Within harmonic transition-state theory on rev-vdW-DF2, the reaction SiHF* → SiF* + H* on Si-terminated IrSi(011) (axes b < a < c) (remark: this method missed its lab check on barriers) is found to have a log10 of the rate constant of the forward reaction in s⁻¹ at 200 °C of 7.4, a log10 of the rate constant of the forward reaction in s⁻¹ at 300 °C of 8.3, a log10 of the rate constant of the forward reaction in s⁻¹ at 400 °C of 8.9 and a common logarithm of the rate constant of the back reaction in s⁻¹ per site, at 300 °C and unit coverages of 8.7.